Computed values

When a pair made of Fe incorporated on the Ga sublattice and Zn incorporated on the Ga sublattice in monoclinic gallium oxide (charge +1, spin 3/2, on the Ga site with 4 O at a mean 1.84 Å and the Ga site with 6 O at a mean 2.00 Å, about C1 symmetry, nucleus: Zn with 4 O at 1.88 to 2.07 Å, part of the defect, 3.43 Å from the atom with the most spin) is calculated with HSE06 (remark: the ground state is unsure; the isotropic part lacks core polarization), the ⁶⁷Zn A-tensor principal value closest to zero is 0.58 MHz, the ⁶⁷Zn HFC tensor eigenvalue of intermediate magnitude is -0.71 MHz and the ⁶⁷Zn principal hyperfine coupling constant (largest in magnitude) is -0.82 MHz.
We ran HSE06 on Zn incorporated on the La sublattice in A-type lanthanum oxide (charge +1, spin 1, about Cs symmetry, nucleus: Zn with 4 O at 2.00 to 2.09 Å, part of the defect, 3.34 Å from the atom with the most spin) (remark: a lower, rearranged state exists; the isotropic part lacks core polarization) and found that its ⁶⁷Zn A-tensor principal value closest to zero is -2.14 MHz, its ⁶⁷Zn HFC tensor eigenvalue of intermediate magnitude is -2.25 MHz and its ⁶⁷Zn principal hyperfine coupling constant (largest in magnitude) is -2.29 MHz.
When Ga on As's site next to Zn on Ga's site in zinc-blende GaAs (F-43m) (charge 0, spin 1/2, about Cs symmetry, nucleus: Zn with 3 As at 2.39 to 2.40 Å, part of the defect, 3.13 Å from the atom with the most spin) is calculated with HSE06 (remark: probably depends on the cell's size; the isotropic part lacks core polarization), the ⁶⁷Zn A-tensor principal value closest to zero is -2.13 MHz, the ⁶⁷Zn HFC tensor eigenvalue of intermediate magnitude is -2.64 MHz and the ⁶⁷Zn principal hyperfine coupling constant (largest in magnitude) is -3.26 MHz.
When a pair made of N incorporated on the O sublattice and the In vacancy in IGZO (No. 10) (Ga and Zn ordered in rows, charge -1, spin 1/2, on the In site with 6 O at a mean 2.19 Å and the O site with 1 Ga and 3 In at a mean 2.15 Å, about C1 symmetry, nucleus: Zn with 4 O at 1.93 to 2.10 Å, 2.92 Å from the atom with the most spin) is calculated with HSE06 (remark: this charge is never the stable one; the isotropic part lacks core polarization), the ⁶⁷Zn A-tensor principal value closest to zero is -1.03 MHz, the ⁶⁷Zn HFC tensor eigenvalue of intermediate magnitude is -1.82 MHz and the ⁶⁷Zn principal hyperfine coupling constant (largest in magnitude) is -2.20 MHz.